Computed values

triclinic C₆H₅ClN₂ in P1̄, at 6 GPa by TASK → computed smallest direct gap 2.704 eV
A-type Pu₂O₃ by r²SCAN+SOC (remark: doubtful) → density of states within about 0.2 eV of the Fermi level 0.865 states/eV per atom
GeHfO3 in Pm-3m, at 12 GPa by HSE06 → computed band gap 2.76 eV
rhombohedral Bi2 I1 Te1 in R3̄m, -2.4% biaxial strain in the (0001) plane by r²SCAN+D3(BJ) → strain normal to the (0001) plane 2.980 %
tetragonal Ni4 Si1 in P4/nmm by r2SCAN → density of states within about 0.2 eV of the Fermi level 0.966 states/eV per atom, spin polarisation near the Fermi level -57.46 %, largest spin moment on one atom 0.553 μB
B11 TiAu, -3% biaxial strain in the (110) plane by PET-OMAD-S (machine-learned potential) → energy relative to the unstrained cell 31.79 meV/atom, mean in-plane stress, positive in tension -11.20 GPa
monoclinic Co4 Pd3 Pt2 in C2/m by r2SCAN → volume 13.4 Å³ per atom
tetragonal Al1 Cl4 F4 K2 Sc1 in I4/mmm by PBEsol → formation energy -2.78 eV per atom
CSe2 in P42/mnm by r²SCAN+D3(BJ) → volume 30.7 Å³ per atom
triclinic C₂₀H₈F₂Mn₂O₈S₂ in P1̄ by r2SCAN (remark: doubtful) → hole mass (harmonic mean over directions) 4.324 m_e
tetragonal Mo2 Ni1 Rh1 in P4/mmm by PBEsol → computed band gap 0.00 eV
SrCoCuGa2 in P4/mmm by MACE-MPA-0 (machine-learned potential) → shear modulus (Hill average) 32.40 GPa, Young's modulus (Hill average) 83.12 GPa, elastic constant C11 186.9 GPa, elastic constant C12 5.08 GPa, elastic constant C13 13.51 GPa, elastic constant C33 139.2 GPa
monoclinic Fe2 Te1 in C2/m by r2SCAN → computed band gap 0.00 eV
V₂GaC MAX phase by HSE06 → density of states within about 0.2 eV of the Fermi level 0.432 states/eV per atom
cubic Mn₂FeGa by PET-OMat-S (machine-learned potential) → shear modulus (Hill average) 76.18 GPa, Young's modulus (Hill average) 199.8 GPa, elastic constant C11 225.2 GPa, elastic constant C12 151.7 GPa, elastic constant C44 123.6 GPa, Poisson's ratio (Hill average) 0.311
CaPt4O8 in R-3m by r2SCAN → formation energy -0.84 eV per atom